Calculated properties

Compound, Case, Theory, Remark, Result
"surface-fluorinated α-Al2O3(0001), 10.2 F nm⁻²", "ligand transfer F* + SiCl(CH3)3 → Cl* + SiF(CH3)3, which hands Cl to a top Al atom (originally bonded to 2 O and 2 F), 1.37 nm² cell", HSE06-D3(BJ)//r²SCAN+rVV10, not checked against measurements; the starting site has a lower form, "adsorption energy before reaction (negative if bound) -0.86 eV; reaction energy (from the separated reactants to the separated products) -0.22 eV; reaction energy (from the separated reactants to the adsorbed products, before desorption) -1.10 eV; desorption energy of the gaseous product 0.88 eV"
H/Si0.5Ge0.5(100)-(2×1) at a coverage of one H on each dimer atom, "etch step (*Ge)2(*SiH)Ge• + SF4(g) → (*Ge)2(*SiH)GeF + SF3(g) (the dangling bond taking F from SF4), 1.22 nm² cell", rev-vdW-DF2//r²SCAN+rVV10, not checked against measurements; one random arrangement of the alloy, "adsorption energy before reaction (negative if bound) -0.48 eV; reaction energy (from the separated reactants to the adsorbed products, before desorption) -1.29 eV"
α-cristobalite SiO2(101) with 4.9 single silanols per nm², "etch step (*O)SnF3 + HF(g) → *OH + SnF4(g) (HF breaking the last Sn-O back bond; once the site has reacted with 2 HF; Sn in place of the reacting Si atom; the site also has a dative bond to *OH), 1.63 nm² cell", HSE06-D3(BJ)//r²SCAN+rVV10, not checked against measurements, "adsorption energy before reaction (negative if bound) -0.63 eV; reaction energy (from the separated reactants to the separated products) 1.05 eV; reaction energy (from the separated reactants to the separated products, at the best site found) 0.96 eV; reaction energy (from the separated reactants to the adsorbed products, before desorption) -0.01 eV; desorption energy of the gaseous product 1.06 eV"
"silicon (100)-(2×1) surface, dimer dangling bonds each saturated by one H", "reaction Si-H* + CoCp2 → Si-C5H5* + CoH(C5H5) (ligand's swap with surface hydrogen), 1.18 nm² cell", HSE06-D3(BJ)//r²SCAN+rVV10, not checked against measurements, "adsorption energy before reaction (negative if bound) -0.60 eV; reaction energy (from the separated reactants to the separated products) 1.20 eV; reaction energy (from the separated reactants to the separated products, at the best site found) 1.11 eV; reaction energy (from the separated reactants to the adsorbed products, before desorption) 0.50 eV; desorption energy of the gaseous product 0.70 eV"
2×2 Al-adatom reconstruction of clean AlN(0001), "reaction Al(CH3)3(g) → Al(CH3)2* + CH3* (dissociative adsorption; Al(CH3)2 goes to the Al rest atom and CH3 to the Al adatom) at an adatom and the nearest rest atom (bare Al and bare Al), 1.00 nm² cell", HSE06-D3(BJ)//r²SCAN+rVV10, not checked against measurements, adsorption energy before reaction (negative if bound) -2.39 eV
"Ge(111), with one H on each top Ge atom", "etch step (*Ge)GeH2F + H2O(g) → *GeH + GeH2F(OH)(g) (H2O breaking the last Ge-Ge back bond), 1.25 nm² cell", HSE06-D3(BJ)//r²SCAN+rVV10 with a ωB97M-V cluster correction, not checked against measurements, "adsorption energy before reaction (negative if bound) -0.33 eV; reaction energy (from the separated reactants to the separated products) 0.31 eV; reaction energy (from the separated reactants to the adsorbed products, before desorption) 0.07 eV; desorption energy of the gaseous product 0.24 eV"
otherwise H-terminated 4H-SiC(0001), "reaction PH3(g) → PH2* + H* (dissociative adsorption) at two neighbouring top atoms (bare Si and bare Si), 0.98 nm² cell", rev-vdW-DF2//r²SCAN+rVV10, not checked against measurements; its electronic state is in doubt, adsorption energy before reaction (negative if bound) -1.14 eV; reaction energy (from the separated reactants to the product) -3.24 eV
a-ZrF4, "ligand transfer F* + SiHCl(CH3)2 → Cl* + SiHF(CH3)2, which hands Cl to a top Zr atom (originally bonded to 6 F), 1.39 nm² cell", rev-vdW-DF2//r²SCAN+rVV10, not checked against measurements; one site of one small amorphous model, "adsorption energy before reaction (negative if bound) -0.56 eV; reaction energy (from the separated reactants to the separated products) -0.08 eV; reaction energy (from the separated reactants to the adsorbed products, before desorption) -0.65 eV; desorption energy of the gaseous product 0.56 eV"
clean GaSb (110), "reaction Si2H6(g) → SiH3* + SiH3* (dissociative adsorption; SiH3 goes to the Sb atom and SiH3 to the Ga atom) at two bonded surface atoms (bare Ga and bare Sb), 1.58 nm² cell", ωB97M-V//r²SCAN+rVV10, not checked against measurements, adsorption energy before reaction (negative if bound) -0.66 eV; reaction energy (from the separated reactants to the product) -0.99 eV
clean InAs(001)-(2×4)β2, "reaction PH3(g) → PH2* + H* (dissociative adsorption) at the two atoms of one dimer (bare As and bare As), the dimer is a top one, 2.96 nm² cell", r²SCAN+rVV10, not checked against measurements, adsorption energy before reaction (negative if bound) -0.65 eV; reaction energy (from the separated reactants to the product) 0.08 eV
β-Si3N4(0001) surface with 6.0 NH2/nm² and 6.0 NH/nm², "reaction B-N-H* + AlCl3 → B-N-AlCl2* + HCl (next cycle's ligand exchange; following N-H* + BCl3 → N-BCl2* + HCl and then N-BCl2* + NH3 → N-BCl(NH2)* + HCl and then N-BCl(NH2)* + NH3 → N-B(NH2)2* + HCl; the grafted B is bonded to one NH of the surface), 1.50 nm² cell", HSE06-D3(BJ)//r²SCAN+rVV10, not checked against measurements, "adsorption energy before reaction (negative if bound) -2.35 eV; reaction energy (from the separated reactants to the separated products) -1.10 eV; reaction energy (from the separated reactants to the adsorbed products, before desorption) -1.55 eV; desorption energy of the gaseous product 0.45 eV"
"Mo(110), with half a layer of O in threefold hollows (2×1)", "reaction Si2Cl6 → SiCl3* + SiCl3* (dissociative adsorption; SiCl3 = trichlorosilyl), 1.12 nm² cell", rev-vdW-DF2//r²SCAN+rVV10, not checked against measurements, "adsorption energy before reaction (negative if bound) -0.61 eV; reaction energy (from the separated reactants to the product, at the best site found) -1.95 eV"